First-principles data

BaLaBiNiO6 (P1) by HSE06 hybrid DFT -> high-frequency dielectric constant ε<sub>∞</sub> 4.98, refractive index (RI) 2.23, optical birefringence 0.060, electronic zero-frequency reflectivity R(0) 0.145, electronic polarizability α<sub>e</sub> 18.8 Å³ per formula unit